Calculated properties

| Compound | System | Functional | Remark | Transition level above valence band of In0.5Ga0.5As (-1/-2) [eV] | Transition level below conduction band of In0.5Ga0.5As (-1/-2) [eV] | Transition level above valence band of amorphous Al2O3 (-1/-2) [eV] | Transition level below conduction band of amorphous Al2O3 (-1/-2) [eV] | Transition level above valence band of In0.5Ga0.5As (-2/-3) [eV] | Transition level below conduction band of In0.5Ga0.5As (-2/-3) [eV] |
|---|---|---|---|---|---|---|---|---|---|
| gallium vacancy near the interface of Al2O3 with the (110) surface of In0.5Ga0.5As | 9.1 Å into the In0.5Ga0.5As from interface 2, the lower (110) face of In0.5Ga0.5As against Al2O3, at a site bonded to 4 As | hybrid DFT (HSE06) | one site in one model; a metastable level; this method missed its lab check | 0.24 | 0.28 | 3.60 | 1.83 | 0.38 | 0.14 |